SrTi₇Ta₈C₁₆ (strontium titanium tantalum carbide) [P1̄]
functional: PBEsol
computed E_gap: 0.00 eV

Ga4AlSb5 [R3m]
functional: HSE06
computed E_gap: 0.97 eV
lab value: Al0.2Ga0.8Sb (alloy, F-43m): band gap = 0.94 eV (300 K, cast ingot, p-type 8.6e17 to 2.8e18 cm-3, optical)

SrTeO4 [Pbcn]
functional: DD-r2SCANH with spin-orbit coupling
computed E_gap: 6.12 eV

BiRhTe (bismuth rhodium telluride) [P2₁3]
functional: r2SCANh
computed E_gap: 0.54 eV

Al₄GeSb₂Se [I4̄2m]
functional: HSE06
computed E_gap: 1.36 eV

Co₂₃Rh₂₄CdAs₂₄ (cobalt rhodium cadmium arsenide) [Pm]
functional: r²SCAN
computed E_gap: 0.00 eV

CuZn2AlS4 [I-42m]
functional: HSE06
computed E_gap: 3.09 eV

V40Si10C21 [Amm2], no spin
functional: r²SCAN
computed E_gap: 0.00 eV